Calculated properties

Al4AsP3 (space group P3m1) by PET-OMat-S (machine-learned potential) => enthalpy of formation -0.58 eV atom⁻¹
AsCs<sub>2</sub>Mg<sub>2</sub>Sb (space group P4mm) by DD-r2SCANH => computed direct band gap 1.945 eV
TaMoNb4W6 (space group I4/mmm) by HSE => enthalpy of formation -0.06 eV atom⁻¹
AlAs<sub>6</sub>Ga<sub>4</sub>Y (space group P3m1) by GGA-PBEsol => volume per atom 24.2 Å³ per atom